At the r2SCAN level, an O atom (bonded to 1 In, 1 Ga and 1 Zn; 3.28 Å from the defect) at interstitial H (charge -1; as H on metal; nearest metals Ga at 1.6 Å, Zn at 2.4 Å, Ga at 3.3 Å, Zn at 3.4 Å and Zn at 3.5 Å) in low-density a-InGaZnO4 (ρ = 4.75 g/cm³) (remark: such values missed their lab check; a learned potential made the glass; usually not the lowest form at this charge) shows a ¹⁷O C_Q of 4.16 MHz and an EFG tensor asymmetry of 0.29.
At the PBEsol ΔSCF on r2SCAN+rVV10 geometries level, a Cl atom (in Cl3Sn; bonded to Sn, and to Ir of the surface; one of 3 alike) of reacted SnCl4 (split into Cl3Sn (on Ir) and Cl (on Ir)) on bare Ir(111) (coverage 0.98 per nm²) (remark: not checked against measurements; other products may be lower) shows a Cl 2p3/2 binding energy plus the adsorbate-free surface's work function minus the 2p3/2 binding energy of Cl bonded to Sn in gaseous SnCl4 of -2.80 eV.
According to transition-state theory on rev-vdW-DF2//r2SCAN+rVV10, Hf(NO3)4 adsorbed on a full inhibitor layer of butanethiol (bound by BuSH → C4H9S* + ½ H2; 6.1 per nm²), less one molecule per cell, on bare Cu(111) (1.48 nm² cell, gas at 10 Pa) (remark: not checked against measurements; the adsorbed precursor is ionized, so this holds only at about one per cell; with estimated vibrations) has a log10 θ_eq of the intact molecule at 250 °C, neglecting reactions of -6.4.
At the HSE06-D3(BJ)//r2SCAN+rVV10 with a CCSD(T) cluster correction level, the etch step (*O)SiF3 + FNO(g) → *ONO + SiF4(g) (FNO breaking the last Si-O back bond; once the site has reacted with 1 HF) on amorphous SiO2 with 4.1 × 10¹⁴ F atoms/cm² (initial d(Si-F) = 1.56, 1.57, 1.57 Å and d(Si-O) = 1.61 Å at the reacting Si, 1.61 Å bond broken, cell area 1.45 nm²) (remark: not checked against measurements; one patch of a glass that a learned potential made; one site of one small amorphous model; the surface is metastable, as it has a lower form) shows an E_ads of the reactant (negative if bound) of -0.17 eV, an overall reaction energy (isolated reactants to isolated products) of -0.09 eV, a reaction energy from separated reactants to adsorbed products of -0.32 eV and an E_des of the gaseous product of 0.23 eV.
At the rev-vdW-DF2 level, the surface step CHCHCHCHC* + O* → CHCCHCHC* + OH* on the (10-11) face of ruthenium (remark: not checked against measurements) shows a ΔE of reaction with adsorbates at infinite separation of 0.50 eV.
According to LAK + defect scattering theory, off-center B on Nb's site in NbSi2 (space group P6222) (remark: not checked against measurements) has a direction-averaged residual resistivity per atomic percent in the dilute limit of 64.9 μΩ cm per at.%.
At the r2SCAN level, Zn solutes at the coherent Σ3 (112) twin, tilt axis [1-10], in bcc Mo (sitting substitutionally on Mo positions, solute excess counted as 2.74 solute atoms per nm²) shows a shortest zinc-molybdenum distance of 2.68 Å, a Bader charge of the Zn solute of -0.18 e and a change in grain boundary normal expansion with respect to the clean boundary of -0.04 Å.
According to r2SCAN+rVV10, a free-standing (211) film of 5 cation layers cut from antipolar orthorhombic (Pbca) HfO2 (indexed on a 10.0 × 5.2 × 5.0 Å cell, bare) (remark: not checked against measurements) has a mean Bader charge of the cations in cation layer 1, counted inward from the surface and averaged over the two faces of 2.64 e, a mean Bader charge of the cations in cation layer 2, counted inward from the surface and averaged over the two faces of 2.66 e and a mean Bader charge of the cations in cation layer 3, counted inward from the surface and averaged over the two faces of 2.66 e.
At the r2SCAN+rVV10 level, ZrO2 in the tetragonal P42/nmc structure with Y replacing 6.25% of the cations, charge-balanced by vacancies on 1.56% of the O sites (in-plane lattice fixed to the polar phase's (111) plane at -2% biaxial strain, most stable orientation of this phase, one Zr30Y2O63 special quasirandom structure) (remark: this method missed its lab check) shows a tr(ε^S)/3 (static, relative) of 36.1, a static permittivity normal to the film at fixed strain, with its fourfold axis at about 55° to the film's normal of 43.3, a smallest principal component of the clamped static dielectric tensor of 20.4, a median principal value of the static relative permittivity tensor, constant strain of 35.4 and a greatest principal value of the static relative permittivity tensor at zero strain change of 52.5.
At the PBEsol level, an adsorbed platinum cluster of 6 atoms on single-layer MoS2 (most stable cluster geometry obtained, surface reaction not included) (remark: the same calculation in r2SCAN+rVV10 missed its lab check; the program warned about an electronic state) shows an energy released per atom on forming the adsorbed cluster from free gas-phase atoms (positive if exothermic) of 4.50 eV.
At the optB88-vdW//rev-vdW-DF2 level, the reaction SiBr* → Br* + Si* on Mo/Si-terminated tetragonal MoSi2(110) (remark: not checked against measurements) shows a ΔE of reaction with adsorbates at infinite separation of -0.46 eV.
At the r2SCAN+rVV10 with PBEsol's Born charges and ε∞ level, perovskite CaHfO3 ((001) film at -3% biaxial strain, space group P21/m, pseudocubic axes a ≤ b, single domain at 0 K and fixed strain) (remark: not checked against measurements) shows a Tr(ε_static)/3 of 25.7, a static relative permittivity along the film normal of 30.9, an a-axis static dielectric constant of 17.5, a static relative permittivity along the b axis of 28.8 and a static k value in the c direction of 30.9.